Calculated properties

Ni/Mo(211) (single adatom) was studied in transition-state theory on RPBE with r²SCAN+rVV10's prefactor (remark: the same calculation in r2SCAN+rVV10 missed its lab check on barriers), where its single-path hopping rate in the second most favourable direction at 25 °C equals 3.9e-08 s⁻¹, its single-path hopping rate in the second most favourable direction at 100 °C equals 0.00038 s⁻¹, its single-path hopping rate in the second most favourable direction at 250 °C equals 13 s⁻¹ and its single-path hopping rate in the second most favourable direction at 400 °C equals 4400 s⁻¹. Within transition-state theory on r²SCAN+rVV10 with PBEsol's prefactor, a single Au adatom on Ir(110) (remark: this method missed its lab check on barriers; the program warned about an electronic state; the slab's magnetism may be an artefact) is found to have a single-path hopping rate in the second most favourable direction at 25 °C of 8.8e-05 s⁻¹, a single-path hopping rate in the second most favourable direction at 100 °C of 0.18 s⁻¹, a single-path hopping rate in the second most favourable direction at 250 °C of 1000 s⁻¹ and a single-path hopping rate in the second most favourable direction at 400 °C of 130000 s⁻¹. a lone Fe adatom on the dehydroxylated, siloxane-reconstructed α-quartz SiO₂(0001) surface was studied in transition-state theory on PBEsol (remark: the same calculation in r2SCAN+rVV10 missed its lab check on barriers; the prefactor is assumed, and may be tenfold off), where its single-path hopping rate in the second most favourable direction at 25 °C equals 6.5e+10 s⁻¹ and its single-path hopping rate in the second most favourable direction at 100 °C equals 2e+11 s⁻¹. a single V adatom on bare NiSi(010), in the setting Pnma, whose b is the shortest axis was studied in transition-state theory on rev-vdW-DF2 with r²SCAN+rVV10's prefactor (remark: the same calculation in r2SCAN+rVV10 missed its lab check on barriers; the adatom is metastable, as it's lower once it enters or rearranges the surface; probably depends on the cell's size; functionals disagree on its spin; the thin slab distorts; the surface is metastable, as it has a lower form), where its single-path hopping rate in the second most favourable direction at 25 °C equals 5.3e-21 s⁻¹, its single-path hopping rate in the second most favourable direction at 100 °C equals 2.5e-14 s⁻¹, its single-path hopping rate in the second most favourable direction at 250 °C equals 1e-06 s⁻¹ and its single-path hopping rate in the second most favourable direction at 400 °C equals 0.017 s⁻¹. Sn/W(100) (single adatom) was studied in transition-state theory on r²SCAN+rVV10 (remark: this method missed its lab check on barriers; the slab's magnetism may be an artefact), where its single-path hopping rate in the second most favourable direction at 25 °C equals 1.6e-14 s⁻¹, its single-path hopping rate in the second most favourable direction at 100 °C equals 3.2e-09 s⁻¹, its single-path hopping rate in the second most favourable direction at 250 °C equals 0.0036 s⁻¹ and its single-path hopping rate in the second most favourable direction at 400 °C equals 8.2 s⁻¹. a single chromium adatom on the silicon (100)-(2×1) surface with one chlorine atom bonded to every dimer atom was studied in transition-state theory on PBEsol with r²SCAN+rVV10's prefactor (remark: the same calculation in r2SCAN+rVV10 missed its lab check on barriers; the adatom is metastable, as it's lower once it enters or rearranges the surface; the saddle lies beneath the surface), where its single-path hopping rate in the second most favourable direction at 25 °C equals 1.4e+06 s⁻¹, its single-path hopping rate in the second most favourable direction at 100 °C equals 1.5e+07 s⁻¹, its single-path hopping rate in the second most favourable direction at 250 °C equals 2.1e+08 s⁻¹ and its single-path hopping rate in the second most favourable direction at 400 °C equals 9.2e+08 s⁻¹. Within transition-state theory on r²SCAN+rVV10, Nb/Cu(110) (single adatom) (remark: this method missed its lab check on barriers; the adatom is metastable, as it's lower once it enters or rearranges the surface; functionals disagree on its spin) is found to have a single-path hopping rate in the second most favourable direction at 25 °C of 1.5e-17 s⁻¹, a single-path hopping rate in the second most favourable direction at 100 °C of 1.2e-11 s⁻¹, a single-path hopping rate in the second most favourable direction at 250 °C of 6.6e-05 s⁻¹ and a single-path hopping rate in the second most favourable direction at 400 °C of 0.36 s⁻¹. Within transition-state theory on r²SCAN+rVV10, a single Au adatom on bare wurtzite ZnO(10-10) (remark: this method missed its lab check on barriers) is found to have a single-path hopping rate in the second most favourable direction at 25 °C of 470 s⁻¹, a single-path hopping rate in the second most favourable direction at 100 °C of 46000 s⁻¹, a single-path hopping rate in the second most favourable direction at 250 °C of 8.8e+06 s⁻¹ and a single-path hopping rate in the second most favourable direction at 400 °C of 1.6e+08 s⁻¹. Within transition-state theory on r²SCAN+rVV10 with PBEsol's prefactor, Au/Rh(110) (single adatom) (remark: this method missed its lab check on barriers; the slab's magnetism may be an artefact) is found to have a single-path hopping rate in the second most favourable direction at 25 °C of 7.2e-07 s⁻¹, a single-path hopping rate in the second most favourable direction at 100 °C of 0.0038 s⁻¹, a single-path hopping rate in the second most favourable direction at 250 °C of 66 s⁻¹ and a single-path hopping rate in the second most favourable direction at 400 °C of 15000 s⁻¹. Within transition-state theory on RPBE with r²SCAN+rVV10's prefactor, a F adatom on bare NiAl(110) (remark: the same calculation in r2SCAN+rVV10 missed its lab check on barriers) is found to have a single-path hopping rate in the second most favourable direction at 25 °C of 2e-07 s⁻¹, a single-path hopping rate in the second most favourable direction at 100 °C of 0.0013 s⁻¹, a single-path hopping rate in the second most favourable direction at 250 °C of 30 s⁻¹ and a single-path hopping rate in the second most favourable direction at 400 °C of 7800 s⁻¹.